ordered PbS$_{0.5}$Te$_{0.5}$ (space group No. 25), -3% isotropic strain within the (100) plane; GGA-PBE (remark: doubtful); harmonic mean of the directional hole effective masses 0.201 m0
PbSe$_{2}$Sr (space group No. 166); WC; harmonic mean of the directional hole effective masses 0.322 m0
BaO$_{6}$SnSrTi (space group No. 25); DFT-LDA; harmonic mean of the directional hole effective masses 1.043 m0
Be$_{2}$Cd$_{3}$S$_{5}$ (space group No. 160); mBJ; harmonic mean of the directional hole effective masses 0.692 m0
BiGa$_{2}$InO$_{6}$ (space group No. 146); optB88-vdW; harmonic mean of the directional hole effective masses 1.845 m0
ordered HfSn$_{0.5}$Ge$_{0.5}$O$_{4}$ (space group No. 65), -0.75% isotropic strain within the (010) plane; rev-vdW-DF2; harmonic mean of the directional hole effective masses 1.776 m0
ordered In$_{1.5}$Al$_{0.5}$O$_{3}$ (space group No. 146); GGA-PBE (remark: doubtful); harmonic mean of the directional hole effective masses 1.725 m0
NaCu7O4 (space group C2/m); PBE+D4 (remark: doubtful); harmonic mean of the directional hole effective masses 1.019 m0
Ca$_{4}$HfN$_{4}$ (space group No. 2), +2% equibiaxial strain in (100), other strain components zero; GGA-PBEsol; harmonic mean of the directional hole effective masses 2.286 m0; E(ε) − E(0) 8.512 meV atom⁻¹; average in-plane stress (σ$_{xx}$ + σ$_{yy}$)/2 (tensile > 0) 4.129 GPa
CsHgSe$_{3}$Y (space group No. 63), -1% isotropic strain within the (001) plane; r²SCAN; harmonic mean of the directional hole effective masses 0.487 m0; E(ε) − E(0) 1.297 meV atom⁻¹; average in-plane stress (σ$_{xx}$ + σ$_{yy}$)/2 (tensile > 0) -0.607 GPa
ordered CdSe$_{0.25}$Te$_{0.75}$ (space group No. 25), -4.5% equibiaxial strain in (100), other strain components zero; GGA-PBEsol; harmonic mean of the directional hole effective masses 0.164 m0; E(ε) − E(0) 46.61 meV atom⁻¹; average in-plane stress (σ$_{xx}$ + σ$_{yy}$)/2 (tensile > 0) -5.336 GPa
RbCuTiN2 (space group P-4m2), -3% uniaxial strain along [100]; GGA-PBEsol; harmonic mean of the directional hole effective masses 1.252 m0; E(ε) − E(0) 7.067 meV atom⁻¹; applied uniaxial stress (σ > 0 for tension) -4.481 GPa
ordered W$_{0.5}$Mo$_{0.5}$SeTe (space group No. 187), -2.4% isotropic strain within the (0001) plane; r2SCAN+rVV10; harmonic mean of the directional hole effective masses 0.596 m0
ordered SrTi$_{0.5}$Zr$_{0.5}$O$_{3}$ (space group No. 123); PBE+U (remark: doubtful); harmonic mean of the directional hole effective masses 1.291 m0
carbon (C) (space group No. 227), -3% isotropic strain within the (001) plane; GFN1-xTB (tight binding); harmonic mean of the directional hole effective masses 0.398 m0; E(ε) − E(0) 39.79 meV atom⁻¹; average in-plane stress (σ$_{xx}$ + σ$_{yy}$)/2 (tensile > 0) -39.88 GPa [observed: unstrained C (diamond, Fd-3m): hole mass 0.75 m_e (298 K)]
ordered In$_{0.8}$Al$_{0.2}$N (space group No. 166); optB88-vdW (remark: doubtful); harmonic mean of the directional hole effective masses 0.675 m0
bismuth triselenide (Bi$_{2}$Se$_{3}$), isolated sheet; r2SCAN+D3(BJ) (remark: doubtful); harmonic mean of the directional hole effective masses 1.025 m0
F$_{4}$H$_{4}$InN (space group No. 140); DFT-LDA; harmonic mean of the directional hole effective masses 1.356 m0
ordered PbS$_{0.5}$Se$_{0.5}$, isolated sheet; GGA-PBE (remark: doubtful); harmonic mean of the directional hole effective masses 0.167 m0
ordered Ca$_{0.5}$Sr$_{0.5}$SnO$_{3}$ (space group No. 123), under 3 GPa pressure; GGA-PBE (remark: doubtful); harmonic mean of the directional hole effective masses 1.029 m0
Cd$_{2}$PbSeTe$_{2}$ (space group No. 44); GGA-PBEsol; harmonic mean of the directional hole effective masses 0.629 m0
GeN$_{4}$Si$_{2}$ (space group No. 160), uniaxial strain ε = +2.4% along [1-100]; AM05; harmonic mean of the directional hole effective masses 0.845 m0
Cl$_{5}$F$_{3}$Mg$_{4}$ (space group No. 215); GGA-PBEsol (remark: doubtful); harmonic mean of the directional hole effective masses 0.767 m0
ordered Sn$_{0.75}$Ge$_{0.75}$Si$_{1.5}$N$_{4}$ (space group No. 1), -1.5% isotropic strain within the (010) plane; GGA-PBEsol (remark: doubtful); harmonic mean of the directional hole effective masses 1.556 m0